{"formula": "SrCuBi", "sg": "P-6m2, hexagonal", "case": "(11-20) surface plane, 18.2 Å thick layer", "xc": "DFT (PBEsol)", "surface energy [J/m2]": 0.78}
{"formula": "Ir3Co", "sg": "Imm2, orthorhombic", "case": "(100) surface plane, 4.0 Å thick layer", "xc": "BEEF-vdW", "remark": "doubtful: it includes the strain energy of another functional's geometry", "surface energy [J/m2]": 2.84}
{"formula": "B19 VPt", "sg": "Pmma, orthorhombic", "case": "(001) surface plane, 19.0 Å thick layer", "xc": "DFT (PBEsol)", "surface energy [J/m2]": 2.32}
{"formula": "Zn3SSeTe", "sg": "Imm2, orthorhombic", "case": "(100) surface plane, 4.0 Å thick layer", "xc": "DFT (r2SCAN)", "surface energy [J/m2]": 0.31}